Crystal; Symmetry; System; Method; Calculated energy band gap [eV]
WCr₂Si₆; C222, No. 21; (001)-plane biaxial strain: -1%; PBEsol; 0.19